Simulation summary

r²SCAN run on amorphous InGaZnO4 quenched at 270 K/ps, Ga atom (bonded to 4 O; to 5 O without the defect; 2.14 Å from the defect) at an O vacancy (charge 0; the missing O was bonded to 1 In and 2 Ga; nearest metals Ga at 1.7 Å, In at 2.0 Å, Ga at 2.1 Å, Ga at 3.0 Å and Zn at 3.3 Å) (remark: not checked against measurements; a learned potential made the glass; with the core hole its sign may differ) finished: ΔEB(Ga 1s, initial state) with respect to the pristine-film Ga average = 0.07 eV, initial-state Ga 1s core-level binding energy shift relative to the same atom in the defect-free structure = 0.09 eV